Computed values

Calculations on trigonal Cs2LiCoI6 [#164] with DFT-r2SCAN yield a volume of 39 Å³/atom.
With DFT-r2SCAN, we obtain for Hf2N2O [C2/m] (-2% biaxial strain in the (001) plane) a mean electron mass of 1.63 m_e.
Calculations on orthorhombic CoPdZnO4 [#74] with DFT-r2SCAN yield a volume of 11 Å³/atom.
Calculations on Hf4FeCu3 [Pmmm] with OFR2 (remark: doubtful: it includes the strain energy of another functional's geometry) yield an energy of formation of -0.2 eV/atom.
With DFT (LDA), we obtain for orthorhombic HfCoGe [#62] (+1.5% axial strain in the [010] direction) a density of states within about 0.4 eV of the Fermi level of 0.711 states/eV per atom.
Calculations on orthorhombic Cs4Ca4AsPSb2 [#40] with PET-OMat-S+D3(BJ) (machine-learned potential) yield a shear modulus (Hill average) of 9.74 GPa, a Young's modulus (Hill average) of 25.03 GPa, a highest zone-centre vibration of the computed cell of 241.9 cm⁻¹, an energy relative to the I4mm order of -3.706 meV/atom, a Poisson's ratio (Hill average) of 0.286 and a longitudinal speed of sound in a polycrystal of 2.943 km/s.
Calculations on cubic Cs2RbAsF6 [#225] with HSEsol yield a computed smallest direct gap of 5.769 eV and a median energy of the optical transitions of 13.42 eV.
Calculations on TaNi7 [I4/mmm] with AM05 yield a density of states within about 0.2 eV of the Fermi level of 1.268 states/eV per atom.
With rVV10, we obtain for orthorhombic C7BrF4N [#33] (3 GPa) a hole mass (harmonic mean over directions) of 2.388 m_e.
With DD-r2SCANH, we obtain for tetragonal KTl2TaSe4 [#121] (in the unit cell of RbTl2TaSe4) a computed smallest direct gap of 3.240 eV.
Calculations on orthorhombic In3Ga5P5As3 [#25] with MVS (remark: doubtful) yield a refractive index at 193 nm of 1.797.
Calculations on rhombohedral Au3NbSe3Te [#160] with vdW-DF yield a volume of 32 Å³/atom.
Calculations on tetragonal PbHgSe2 [#122] with DFT-PBEsol yield a lowest optical phonon at the zone centre (negative if imaginary) of 19.47 cm⁻¹, a mean electronic relative permittivity of 9.949 and a long-wavelength refractive index (mean over directions) of 3.154.
With PET-OMat-S (machine-learned potential), we obtain for hexagonal ZrMnGe [#189] a lowest optical phonon at the zone centre (negative if imaginary) of 103.1 cm⁻¹.
Calculations on orthorhombic Cr3Au5 [#65] with MS1 (remark: not the ground state) yield a net moment of 1.6 μB/atom.
Calculations on tetragonal Pb2Zn2SeTe3 [#115] (in the unit cell of Cd2Zn2SeTe3) with AK13 yield a median energy of the optical transitions of 4.494 eV.
Calculations on tetragonal ZrGaAl2 [#139] with vdW-DF2 yield a computed band gap of 0.0 eV.
With MGGAC, we obtain for O1-NiO2 (-0.8% axial strain in the [1-100] direction) (remark: doubtful) a hole mass (harmonic mean over directions) of 2.276 m_e.
Calculations on monoclinic ordered Sn0.5Ge0.5O [#7] (+1% (010) biaxial strain) with DD-RSH-CAM yield a computed band gap of 2.7 eV.
Calculations on tetragonal ordered Sr0.25Ca0.75Mg [#123] with HISS yield a volume of 34 Å³/atom.
With optB88-vdW, we obtain for tetragonal Sc4ZrCd5 [#123] a density of states within about 0.2 eV of the Fermi level of 1.121 states/eV per atom.
With rev-vdW-DF2, we obtain for monoclinic SnTiBr6 [#12] a shear modulus (Hill average) of 10.38 GPa, a Young's modulus (Hill average) of 26.48 GPa and a Poisson's ratio (Hill average) of 0.276.
Calculations on Re3Fe [P63/mmc] with DFT-r2SCAN yield a density of states within about 0.2 eV of the Fermi level of 0.811 states/eV per atom and a spin polarisation near the Fermi level of -46.90 %.
With DFT-PBEsol, we obtain for cubic PbTe [#225] (in the unit cell of InTe) a bulk modulus of 79 GPa. Experiment gives unstrained PbTe (NaCl type, Fm-3m) a bulk modulus of 41.1 GPa (single crystal, 298 K, ultrasonic).